crystal, space group, method, G-modulus [GPa], Young's modulus (Y) [GPa]
stannite Cu₂HgGeS₄, -, r²SCAN, 29, 77
IrGe₂, P2/m, r²SCAN, 86, 219
LaAcAl2O6, Fm-3m, r²SCAN, 139, 341
Ni₅Zn₆Ga₂, I4̄3m, r²SCAN, 52, 140
Sm2BeGa2O7, P-421m, r²SCAN, 59, 154
NaSbO3, R-3c, r²SCAN, 86, 218
Cs₃VS₄, Pnma, r²SCAN, 6, 16
Li₂PtAl₂, R3̄m, GGA-PBEsol, 57, 141
BaSc₂HfInCO, P4/nmm, r²SCAN, 35, 86
Cu₂NiGe, Pmmn, r2SCAN+rVV10, 56, 152
CdIn₂GeN₄, I4̄, r2SCAN+rVV10, 62, 164
CaMgTe₂, R3̄m, r2SCAN+rVV10, 28, 71